When a surface O atom (bonded to Hf, and to Si of the adsorbate; 0.2 Å above the adsorbate-free surface's top heavy atom) beside reacted SiBr4 (split into Br3Si (on O) and Br (on Hf)) on OH-terminated amorphous HfO2 (6.7 OH nm⁻²) (surface coverage 0.84 nm⁻²) is calculated with HSE06 ΔSCF on r2SCAN+rVV10 geometries (remark: its lab check passed, but had no case like this; one small patch, and a learned potential made the glass; other products may be lower), the O 1s binding energy (referenced to the vacuum level of the adsorbate-free surface, calibrated to one measured line) is 535.21 eV and the XPS chemical shift of O 1s from the substrate component is 0.86 eV.

We ran harmonic transition-state theory on rev-vdW-DF2 on the decomposition of TaF5* to TaF4* + F* over aluminum-terminated Al3Ta(110) with preadsorbed hydrogen (17.2 atoms/nm²) (1.4 nm² of surface per periodic cell) (remark: this method missed its lab check on clean surfaces' barriers; the surface itself rearranges; the search may have missed a lower arrangement of the layer; may include a further rebuilding of the surface; may be too fast, as any rise to the separated fragments isn't counted) and found that its log10(kf/s⁻¹) at 200 °C is 5.4, its log10(kf/s⁻¹) at 300 °C is 6.6 and its log10(kf/s⁻¹) at 400 °C is 7.4.

We ran HSE06 ΔSCF on r2SCAN geometries on a Zn atom (neighbours O at 1.93, 2.03, 2.09 and 2.09 Å; H at 1.74 Å; nearest metal Zn at 3.04 Å; 1.74 Å from the defect) at interstitial H (charge -1; as H on metal; nearest metals Zn at 1.7 Å, In at 1.8 Å, Zn at 2.7 Å, Zn at 2.8 Å and Zn at 3.0 Å) in a-InGaZnO (In:Ga:Zn = 2:1:3) (remark: not checked against measurements; a learned potential made the glass; usually not the lowest form at this charge; includes a lasting rearrangement of the glass; without the cell's charged background, about 0.2 eV higher per unit of positive charge) and found that its Zn 2p core-level binding energy shift relative to the Zn average in the defect-free film is -0.57 eV.

We ran r2SCAN+rVV10 on dicobalt hexacarbonyl tert-butylacetylene adsorbed on bare hexagonal La2O3(0001) (molecular adsorption, coverage 0.83 nm⁻²) and found that its net Bader charge of the adsorbate is -0.34 e and its adsorption-induced vacuum level shift is 0.91 eV.

We ran optB88-vdW//rev-vdW-DF2 on SiH3CH3 adsorbed on Si-terminated NiSi2(111) precovered with 5.2 CH2CHCH2 per nm² (1.15 nm² cell) (remark: the same calculation in rev-vdW-DF2 missed its lab check on clean surfaces; the surface itself rearranges; the layer has a lower arrangement that the search missed; the search may have missed a lower arrangement of the layer) and found that its Ead (negative = bound) is -0.42 eV and its E_ads − E_ads(clean surface), positive if weaker is -0.07 eV.

When the reaction Ta-N + H2 → Ta-H + H-N of one molecule with one Ta-N bond in amorphous Ta3N5 (at one 2.2 Å bond picked for a low transition state, with the attacked Ta bonded to 6 N, and the leaving N to 4 Ta at angles of 96°, 98° and 160° to the bond) is calculated with rev-vdW-DF2 on r2SCAN+rVV10 geometries (remark: not checked against measurements; a learned potential made the glass; the search is unsure in glasses with a metal), the energy of the pre-reaction complex relative to the gas-phase molecule and the bare glass is 0.57 eV.

We ran PBE0-D3(BJ)/SMD//B3LYP-D4 with no outer waters on the reaction [Ru(OH)4(H2O)2] + C3H4O4 ⇌ [RuO(C3H2O4)(H2O)3] + 2 H2O in aqueous solution (ligand, in any protonation state: malonate) (remark: not checked against measurements, and ωB97M-V/SMD's mean absolute error on binding constants is 9.3 log units) and found that its log K at 25 °C is 10.4.

When an In atom (bonded to 5 O; 3.84 Å from the defect) at an O vacancy (charge +2; the missing O was bonded to 1 In, 1 Ga and 1 Zn; nearest metals In at 2.1 Å, Ga at 2.1 Å, Zn at 2.4 Å, In at 3.2 Å and Ga at 3.3 Å) in amorphous In-Ga-Zn oxide (In:Ga:Zn = 3:1:1) is calculated with r2SCAN (remark: not checked against measurements; a learned potential made the glass; without the cell's charged background, about 0.2 eV higher per unit of positive charge; with the core hole its sign may differ), the initial-state chemical shift of the In 1s binding energy from its mean in the defect-free film is -0.21 eV and the initial-state indium 1s core-electron binding energy minus that of the same atom without the defect is 0.17 eV.

When a Ga atom (bonded to 4 O; 3.43 Å from the defect) at an O vacancy holding one H (charge -1; as H on metal; the missing O was bonded to 2 In and 2 Zn; nearest metals In at 1.7 Å, Zn at 1.9 Å, In at 2.1 Å, Zn at 2.4 Å and Ga at 3.4 Å) in InGaZnO4 (amorphous, quench rate = 3 K/ps) is calculated with HSE06 on r2SCAN geometries (remark: such values missed their lab check; a learned potential made the glass; it may ionize in a larger cell; metals trap two of the electrons, and in HSE06 such forms are almost never as stable as charge +1), the ⁷¹Ga quadrupolar coupling constant C_Q is -18.5 MHz.

We ran RPBE//rev-vdW-DF2 on HCOOH(ads) → HCOO(ads) + H(ads) on Ru(10-15) at a C2H5 precoverage of 5.9 nm⁻² (1.35 nm² of surface per periodic cell) (remark: the layer rearranges into a higher form than its reference, and a lower one may exist; the layer has a lower arrangement that the search missed; the search may have missed a lower arrangement of the layer; the reactant is unbound in this method, so this means little) and found that its barrier height from the adsorbed reactant to the transition state is 0.31 eV.

When 2H-WSe2 (P63/mmc) with Zr on 4.17% of the W sites (6.7×10²⁰ cm⁻³) (bulk layered crystal, periodic array of neutral dopants, at the undoped r2SCAN+rVV10 lattice, no spin-orbit coupling) is calculated with LAK on r2SCAN+rVV10 geometries (remark: not checked against measurements), the energy of the VBM above the Fermi level for the undoped host at the same hole concentration, assuming rigid bands is 0.399 eV and the DOS at the Fermi level in the rigid-band approximation (undoped host, same hole density) is 8.6e+21 per eV per cm³.

We ran r2SCAN on HSE06 geometries on a Cl(C)-B(C) pair in 4H-silicon carbide (4H polytype, charge -1, spin 1/2, on the hexagonal site of C and the quasi-cubic site of C, about C1 symmetry, nucleus: C with 4 Si at 1.83 to 1.90 Å, 1.83 Å from the atom with the most spin) (remark: in a test radical the isotropic part was over 25% off the all-electron value) and found that its A_iso(¹³C) is 28.6 MHz and its b(¹³C) (where A∥ = a + 2b) is 2.55 MHz.

We ran DLPNO-CCSD(T)/CBS//B3LYP-D4 plus ωB97M-V/SMD solvation on the aqueous cleavage of the Si-Si bond of SiF3-SiH2PH2 (a cluster model of phosphorus-doped silicon) by F⁻ (3 further explicit waters, etchant at 1 mol/L, associative path) (remark: this method missed its lab check; the change with temperature is unreliable) and found that its log10 of the per-bond transition state theory rate in s⁻¹ at 80 °C in 1 M etchant is 1.9.

We ran PBEsol ΔSCF on r2SCAN+rVV10 geometries on a surface Ge atom (bonded to 4 Ge, and to W of the adsorbate; 1.9 Å below the adsorbate-free surface's top heavy atom) beside the adsorbed product of the step WF5* → WF4* + F* (earlier: WF6 dissociates at its bond to F) on bare Ge(100), with buckled dimers (p(2×2)) (coverage 0.78 per nm²) (remark: its lab check passed, but had no case like this; a 3p hole stands in for the 3d one; the product may have lower forms; less sure, as electrons probably drifted into a level that the hole pulls down) and found that its Ge 3d5/2 binding energy (referenced to the vacuum level of the adsorbate-free surface, calibrated to one measured line) is 33.65 eV and its XPS chemical shift of Ge 3d5/2 from the substrate component is -0.17 eV.

When the band of the bend of OH bonded to Si (the 2nd highest in wavenumber of 3 such; 2 modes per cell) at the reacting site before the step O-H* + O-MoOCl3* → (O)2MoOCl2* + HCl (earlier: MoOCl4 binds at O-H and loses Cl as HCl) on a-SiO2 (4.1 OH/nm²) (cell covering 1.5 square nanometres) is calculated with rev-vdW-DF2 (remark: not checked against measurements; one small patch, and a learned potential made the glass), the integrated IR absorption intensity per cell, polarised along the surface normal is 14 km/mol.

We ran RPBE//rev-vdW-DF2 on the reaction of adsorbed NH3 with adsorbed Cl to give adsorbed NH2 and adsorbed HCl on Mo(321) pre-covered with 7.2 Cl atoms per nm² (1.11 nm² of surface per periodic cell) (remark: the barrier may be too high, as the path starts above the reactants' lowest state; the layer rearranges into a higher form than its reference, and a lower one may exist; it binds differently on the clean surface) and found that its transition-state destabilization relative to the clean surface, both energies referenced to the gas (positive = less stable) is 0.98 eV.